Simulation summary

HLE16 predicts that KNa3O2 (P-4m2) has a calculated bandgap energy of 3.67 eV.